When a Ga atom (bonded to 4 O; 3.20 Å from the defect) at an O vacancy holding one H (charge +1; as H on metal; the missing O was bonded to 2 In, 1 Ga and 1 Zn; nearest metals In at 2.1 Å, Zn at 2.2 Å, Ga at 2.2 Å, In at 2.8 Å and Ga at 3.3 Å) in amorphous InGaZnO₄ cooled from the melt at 3 K/ps is calculated with LAK on r2SCAN geometries (remark: such values missed their lab check; a learned potential made the glass; includes a lasting rearrangement of the glass; the sign means little, as η is near 1), the quadrupole coupling C_Q of ⁷¹Ga is 22.1 MHz.

When the reaction H* + H* → H2(g) (recombinative desorption) at neighbouring atoms of two dimers in one row (Ge-H and Ge-H) on otherwise clean Ge(001)-2×1, with one C atom as the first atom's partner in its dimer (2.56 nm² cell) is calculated with r2SCAN+rVV10 (remark: not checked against measurements), the reaction energy (to the separated products) is 0.89 eV.

We ran HSE06 on r2SCAN geometries on antimony-doped R3m InGaZnO₄ with a dopant concentration of 1.4×10²¹ cm⁻³ (11.1% of the indium sites) (crystal with Ga and Zn in separate layers, periodic array of neutral dopants, at the undoped r2SCAN lattice, no spin-orbit coupling) (remark: not checked against measurements) and found that its shift of the valence band edge on doping (aligned at the host's cores) is -0.010 eV, its spectral weight kept by the valence band edge is 99 % and its share of the valence band edge on Sb is 0.1 %.

When the gas-phase dissociative electron attachment e⁻ + InMe2(O2CH) → InMe2 + O2CH⁻ is calculated with B2GP-PLYP-D3(BJ)//ωB97X-D3(BJ) (remark: not checked against measurements), the thermochemical threshold energy at 0 K is 1.21 eV.

We ran r2SCAN on the wurtzite polymorph of GaN ((0001) film at -2% biaxial strain, uniform polarization reversal through the layered hexagonal structure) (remark: the same calculation in r2SCAN+rVV10 missed its lab check; real films switch at far lower fields) and found that its intrinsic coercive field from the path's steepest slope (forward) is 52.3 MV/cm and its intrinsic coercive field from the path's steepest slope (backward) is 52.3 MV/cm.

When scission of surface-bound CNH₂ into surface-bound NH₂ and a carbon adatom on Ir(111) is calculated with harmonic transition-state theory on RPBE//rev-vdW-DF2, the log10 of the forward rate constant in s⁻¹ (200 °C) is -7.3, the log10 of the forward rate constant in s⁻¹ (300 °C) is -3.8, the log10 of the forward rate constant in s⁻¹ (400 °C) is -1.4 and the log10 of the backward rate constant in s⁻¹ (300 °C, per site at unit coverages) is 2.7.

When Mo migration by the interstitial mechanism in TiB2 (P6/mmm) is calculated with RPBE on r2SCAN geometries (remark: not checked against measurements; may not be converged with the cell's size), the solution energy at the highest saddle (against bulk Mo) is 13.16 eV.

We ran B2GP-PLYP-D3(BJ)//ωB97X-D3(BJ) on the gas-phase dissociative ionization e⁻ + Sn(NEtMe)2 → Sn(NEtMe) + NEtMe⁺ (rearranged) + 2 e⁻ (remark: not checked against measurements) and found that its thermochemical threshold energy at 0 K is 7.77 eV.

We ran r2SCAN on paired Au and Al vacancies in cubic Al₂Au (Fm-3m, #225) (remark: this method missed its lab check on diffusion in compounds; a lower path may exist) and found that its migration barrier is 1.16 eV and its activation energy of diffusion, formation plus migration (stoichiometric crystal at 300 °C) is 4.68 eV.

When an O atom (neighbours Ga at 1.91 Å (which has 5 O), In at 2.15 Å (5 O), In at 2.20 Å (5 O), In at 2.51 Å (6 O); 2.63 Å from the defect) at an O vacancy (charge +1; the missing O was bonded to 3 In and 1 Ga; nearest metals In at 2.1 Å, In at 2.1 Å, Ga at 2.4 Å, In at 2.6 Å and In at 3.6 Å) in indium gallium oxide (amorphous, 3 In per 1 Ga) is calculated with HSE06 on r2SCAN geometries (remark: not checked against measurements; a learned potential made the glass; it may ionize in a larger cell; this form is never the stable one in HSE06), the isotropic ¹⁷O hyperfine coupling is -50.1 MHz, the principal ¹⁷O hyperfine value (smallest in size) is -42.2 MHz, the principal ¹⁷O hyperfine value (middle in size) is -42.3 MHz and the principal ¹⁷O hyperfine value (largest in size) is -65.8 MHz.

We ran r2SCAN+rVV10 on one H2 molecule in porous organosilicate glass (SiCOH) with two methyl groups to three Si (modelled as Si27C18O45H54) (at one cell's lowest site, centred 2.7 Å from the nearest atom of the undisturbed glass, closest contact H to H 2.56 Å) (remark: not checked against measurements; the glass is a bond-switching model) and found that its solution energy (from the free gas, negative if bound) is -0.08 eV and its zero-point correction to the solution energy is 0.05 eV.

When CH₃N(C)CH₃ on the Al/Co-terminated (110) surface of CoAl is calculated with rev-vdW-DF2, the shortest bond from adsorbate C to surface Co is 1.86 Å, the shortest bond from adsorbate C to surface Al is 2.44 Å and the longest C-N bond length within the adsorbate is 1.46 Å.

We ran HSE06 on r2SCAN geometries on mode I cleavage on (111) in cubic CeO₂ (Fm-3m, #225) (fluorite-type structure, cut between atomic planes 1.57 Å apart, with O outermost on both sides) (remark: not checked against measurements) and found that its relaxed work of separation (both faces together, in the 1×1 cell) is 1.653 J/m².

When an O atom (bonded to 2 Ga and 1 Zn at 1.83 to 2.13 Å) in gallium zinc oxide (amorphous, 1 Ga per 5 Zn) (defect-free, quenched sample 1) is calculated with r2SCAN (remark: such values missed their lab check; a learned potential made the glass; the sign means little, as η is near 1), the quadrupole coupling C_Q of ¹⁷O is -5.37 MHz and the field-gradient asymmetry η is 0.93.

We ran DD-PBE0 on HSE06 geometries on the C_O–Mg_Si center in alpha-quartz SiO₂ (charge 0, spin 1, about C1 symmetry, nucleus: O with 2 Si at 1.61 to 1.62 Å, 3.09 Å from the atom with the most spin) (remark: the ground state is unsure) and found that its isotropic ¹⁷O hyperfine coupling a is -5.12 MHz, its axial ¹⁷O hyperfine coupling b (A∥ = a + 2b) is -1.00 MHz, its quadrupole coupling eQVzz/h of ¹⁷O is -5.57 MHz and its net spin on the atom (in its Voronoi cell) is 0.016 electrons.

We ran HSE06 ΔSCF on r2SCAN+rVV10 geometries on a C atom (in C2H7NOZr; bonded to 3 H and N; one of 2 alike) of the adsorbed product of the step (O)2Zr(NMe2)2* + H2O → (O)2Zr(NMe2)(OH)* + HNMe2 (earlier: Zr(NMe2)4 binds at O-H and loses NMe2 as HNMe2, then the grafted group loses NMe2 as HNMe2 to another O-H) on monoclinic ZrO₂(-111) hydroxylated to 4.5 bridged OH groups/nm² (coverage 0.75 per nm²) (remark: not checked against measurements; the product may have lower forms) and found that its core-level C 1s binding-energy shift (relative to C bonded to 3 H and N in gaseous Zr(NMe2)4) is -1.29 eV.

We ran transition-state theory on ωB97M-V//r2SCAN+rVV10 on the reaction PH2(tBu) → PH(tBu)* + H* (opening one of the surface's Si-Si bonds; PH2(tBu) = (tert-butyl)phosphine) on Si(100) (2×1) reconstructed surface with every dimer atom capped by one H (1.18 nm² cell, gas at 10 Pa) (remark: r2SCAN+rVV10 missed its lab check on sticking probabilities) and found that its Arrhenius activation energy of the reaction from the adsorbed state (250 °C) is 1.40 eV, its log10 of the rate constant of the reaction from the adsorbed state in s⁻¹ (250 °C) is -1.4, its log10 of the reverse rate constant in s⁻¹ (250 °C) is -2.3 and its log10 of the forward rate per site in s⁻¹, ignoring the reverse reaction (250 °C) is -10.1.

When a pair of neutral Al and Cu atoms in vacuum (lowest electronic state found, classical scattering by the repulsive part of the potential, by centre-of-mass energy) is calculated with scalar-relativistic LDA (remark: not checked against measurements), the momentum-transfer cross section (at 100 eV) is 2.81 Å², the momentum-transfer cross section (at 300 eV) is 1.71 Å², the momentum-transfer cross section (at 1000 eV) is 0.839 Å² and the momentum-transfer cross section (at 3000 eV) is 0.387 Å².

When a Rh_Al center in sapphire (Al₂O₃) (net spin 1 μB at charge -3 and 0 μB at charge -4) is calculated with r2SCAN (remark: one charge is never the lowest (negative U); an unsure charge correction; such energies were too low in their lab check), the vertical photoionization energy (electron release from charge -4) is 2.28 eV and the vertical emission energy if radiative (hole capture at charge -4) is 4.87 eV.

We ran r2SCAN ΔSCF on a Ga atom (neighbours O at 1.83, 1.85 and 1.92 Å; H at 1.57 Å; nearest metal Ga at 2.88 Å; 1.57 Å from the defect) at an O vacancy holding one H (charge -1; as H on metal; the missing O was bonded to 1 In and 3 Ga; nearest metals Ga at 1.8 Å, Ga at 2.2 Å, In at 2.2 Å, Ga at 2.4 Å and Ga at 3.0 Å) in amorphous InGaZnO_x (In/Ga/Zn molar ratio 1/3/2) (remark: not checked against measurements; a learned potential made the glass; metals trap two of the electrons, and in HSE06 such forms are almost never as stable as charge +1; includes a lasting rearrangement of the glass; without the cell's charged background, about 0.2 eV higher per unit of positive charge) and found that its core-level Ga 2p binding-energy shift (relative to its element's mean in the defect-free film) is -0.19 eV.

When C on B's site in free-standing monolayer h-BN is calculated with rev-vdW-DF2 (remark: the electrons may not be bound; such values missed their lab check), the transition level above valence band (0/-1) is 4.68 eV and the transition level relative to the vacuum level (0/-1) is -1.29 eV.

We ran LAK + Landauer transport on hydrogen at the symmetric [1-10] tilt boundary Σ3 (112) of fcc copper (interstitial, 3.19 solute atoms per nm²) (remark: the same calculation in r2SCAN missed its lab check on pure metals' clean boundaries; may not be converged) and found that its specific resistance added to the clean boundary's is 0.088 fΩ m², its specific resistance is 0.197 fΩ m², its mean electron reflection probability is 18.2 % and its Landauer conductance per area is 0.9207 ×10¹⁵ S/m².

When gaseous SnBr3I⁺ (doublet, cation of: tribromoiodotin) is calculated with ωB97X-D3(BJ), the highest Hirshfeld spin population on one Br atom is 0.33 and the Hirshfeld spin population on the I atom is 0.67.

When the reaction H* + H* → H2(g) (recombinative desorption) at neighbouring atoms of two dimers in one row (Ge-H and Ge-H) on H-terminated Ge(001)-(2×1) under −3.0% biaxial strain (2.41 nm² cell) is calculated with transition-state theory on rev-vdW-DF2//r2SCAN+rVV10 (remark: r2SCAN+rVV10 missed its lab check on barriers), the log10 of the rate constant of crossing the barrier in s⁻¹ (300 °C) is 3.6, the log10 of the rate constant of crossing the barrier in s⁻¹ (400 °C) is 5.3 and the log10 of the rate constant of crossing the barrier in s⁻¹ (500 °C) is 6.5.